{"formula": "orthorhombic HfNb2Sb (hafnium niobium antimonide)", "sg": "#63", "xc": "rev-vdW-DF2", "formation energy [eV/atom]": -0.27}
{"formula": "orthorhombic Ba1 I1 Te1", "sg": "#71", "xc": "r2SCAN+D4+SOC", "remark": "doubtful: it includes the strain energy of another functional's geometry", "formation energy [eV/atom]": -1.86}
{"formula": "rhombohedral Al5 As2 P2 Sb1", "sg": "#160", "xc": "revTPSS", "remark": "doubtful: it includes the strain energy of another functional's geometry", "formation energy [eV/atom]": -0.39}
{"formula": "trigonal Rb2RhF6 (rubidium rhodium fluoride)", "sg": "#164", "xc": "SevenNet-l3i5 (machine-learned potential)", "formation energy [eV/atom]": -2.26}
{"formula": "monoclinic HgMgZn2Te4 (mercury magnesium zinc telluride)", "sg": "#6", "xc": "PET-OMat-S (machine-learned potential)", "formation energy [eV/atom]": -0.49}
{"formula": "orthorhombic Mg2PdO4 (magnesium palladium oxide)", "sg": "#65", "xc": "PBEsol", "formation energy [eV/atom]": -1.83}
{"formula": "tetragonal Fe4Ga2SnGe (iron gallium tin germanide)", "sg": "#139", "xc": "MACE-MPA-0 (machine-learned potential)", "remark": "doubtful: it relaxed to a cell whose proportions differ from the given one's by over 8%", "formation energy [eV/atom]": 0.07}
{"formula": "hexagonal As1 C2 In1 V4", "sg": "#187", "xc": "BEEF-vdW", "remark": "doubtful: it includes the strain energy of another functional's geometry", "formation energy [eV/atom]": -0.44}
{"formula": "tetragonal NbFe4Pt5 intermetallic", "sg": "#123", "xc": "r2SCAN", "formation energy [eV/atom]": -0.41}
{"formula": "trigonal CsHgInCl6 (cesium mercury indium chloride)", "sg": "#149", "xc": "PET-OMat-S (machine-learned potential)", "formation energy [eV/atom]": -1.35}
{"formula": "monoclinic Hg1 In8 Sb8 Se2 Zn1", "sg": "#8", "xc": "r2SCAN", "remark": "doubtful: it includes the strain energy of another functional's geometry", "formation energy [eV/atom]": -0.27}
{"formula": "monoclinic CdIn4Sn4 intermetallic", "sg": "#8", "xc": "SevenNet-0 (machine-learned potential)", "formation energy [eV/atom]": 0.01}
{"formula": "trigonal Mg3IrCu2 intermetallic", "sg": "#164", "xc": "LDA", "remark": "doubtful: it includes the strain energy of another functional's geometry", "formation energy [eV/atom]": -0.18}
{"formula": "Co5GaAl4", "sg": "P4/mmm", "xc": "HSE06", "remark": "doubtful: it includes the strain energy of another functional's geometry", "formation energy [eV/atom]": -0.38}
{"formula": "monoclinic Ge1 S6 Se1 Sn3 Te1", "sg": "#8", "xc": "PBEsol", "formation energy [eV/atom]": -0.33}
{"formula": "monoclinic Br1 C4 I1 K2 N4", "sg": "#12", "xc": "PBEsol", "formation energy [eV/atom]": 0.08}
{"formula": "AgAuGa2Se4", "sg": "I-4", "xc": "HSE06", "formation energy [eV/atom]": -0.50}
{"formula": "TiCuSb", "sg": "I4/mmm", "xc": "r2SCAN+SOC", "remark": "doubtful: it includes the strain energy of another functional's geometry", "formation energy [eV/atom]": -0.27}
{"formula": "RhPt4", "sg": "I4/m", "xc": "PBEsol", "formation energy [eV/atom]": -0.01}
{"formula": "trigonal Cu1 I1 O6 Sr1", "sg": "#149", "xc": "r2SCAN", "formation energy [eV/atom]": -1.21}
{"formula": "Sr2SnBiO6", "sg": "Fm-3m", "xc": "OFR2", "formation energy [eV/atom]": -2.01}
{"formula": "monoclinic Ge1 N8 Si3 Sn2", "sg": "#9", "xc": "r2SCAN", "remark": "doubtful: two programs disagree under PBEsol", "formation energy [eV/atom]": -0.56}
{"formula": "Cs3H2F", "sg": "I4/mmm", "xc": "PBEsol", "formation energy [eV/atom]": -1.03}
{"formula": "Bi4Sb2Se4Te5", "sg": "Cm", "case": "sheet, 1 layer", "xc": "r2SCAN+D3(BJ)", "formation energy [eV/atom]": -0.21}
{"formula": "monoclinic Br1 I1 Li2", "sg": "#8", "xc": "PET-OMat-S+D3(BJ) (machine-learned potential)", "formation energy [eV/atom]": -1.61}
{"formula": "monoclinic Mg2 S1 Se1 Te6 Zn6", "sg": "#8", "xc": "r2SCAN", "formation energy [eV/atom]": -0.79}
{"formula": "monoclinic Ag2 Pt4 S5 Se1", "sg": "#8", "xc": "PBEsol", "formation energy [eV/atom]": -0.35}
{"formula": "monoclinic S4 Se1 Sn2 Te1 Ti1", "sg": "#8", "xc": "LDA", "remark": "doubtful: it includes the strain energy of another functional's geometry", "formation energy [eV/atom]": -0.63}
{"formula": "orthorhombic Al3 Cu2 Rh1 Sc2 Zr1", "sg": "#38", "xc": "r2SCAN", "formation energy [eV/atom]": -0.63}
{"formula": "monoclinic ZrSnSe4 (zirconium tin selenide)", "sg": "#12", "xc": "WC", "remark": "doubtful: it includes the strain energy of another functional's geometry", "formation energy [eV/atom]": -0.79}
{"formula": "tetragonal K4LiAg3Se4 (potassium lithium silver selenide)", "sg": "#121", "xc": "PET-MAD-S 1.6 (machine-learned potential)", "formation energy [eV/atom]": -0.96}
{"formula": "tetragonal Co3Ni4 intermetallic", "sg": "#139", "xc": "r2SCAN+rVV10", "remark": "doubtful: it includes the strain energy of another functional's geometry", "formation energy [eV/atom]": -0.01}